Calculations on aqueous [VOCl(OH)3]²⁻ (trigonal bipyramidal, doublet) with B3LYP-D4/C-PCM with 12 explicit outer waters yield an average vanadium–chlorine bond length of 2.494 Å, an average V=O bond length of 1.622 Å, an average V–O distance to the hydroxo ligands of 1.938 Å, a total number of HBs donated to the outer solvating waters of 2 and a count of accepted hydrogen bonds from outer-sphere water of 8.